Calculated properties

formula, symmetry, theory, result
Mg16InAl12, I-43m, r2SCAN, mean Bader charge on magnesium atoms 1.35 e; mean Bader charge on indium atoms -0.31 e; mean Bader charge on aluminum atoms -1.77 e
Sr5IrSnN2, P4/mmm, r2SCAN+rVV10, mean Bader charge on strontium atoms 1.32 e; mean Bader charge on iridium atoms -0.80 e; mean Bader charge on tin atoms -2.55 e; mean Bader charge on nitrogen atoms -1.62 e
BaPd6Au6, Immm, r2SCAN, mean Bader charge on barium atoms 1.37 e; mean Bader charge on palladium atoms -0.06 e; mean Bader charge on gold atoms -0.17 e
CaNi2Al4, Pnma, r2SCAN, mean Bader charge on calcium atoms 1.25 e; mean Bader charge on nickel atoms -2.82 e; mean Bader charge on aluminum atoms 1.10 e
LaPtAuSn2, P2_1/m, r2SCAN, mean Bader charge on lanthanum atoms 1.62 e; mean Bader charge on platinum atoms -1.51 e; mean Bader charge on gold atoms -0.92 e; mean Bader charge on tin atoms 0.40 e
CsMgInCl6, P312, r2SCAN+rVV10, mean Bader charge on cesium atoms 0.90 e; mean Bader charge on magnesium atoms 1.74 e; mean Bader charge on indium atoms 1.76 e; mean Bader charge on chlorine atoms -0.73 e
La3Ni2In7, Cmmm, r2SCAN, mean Bader charge on lanthanum atoms 1.40 e; mean Bader charge on nickel atoms -0.71 e; mean Bader charge on indium atoms -0.40 e
TlLuSe2, R-3m, r2SCAN+rVV10, mean Bader charge on thallium atoms 0.58 e; mean Bader charge on lutetium atoms 1.91 e; mean Bader charge on selenium atoms -1.24 e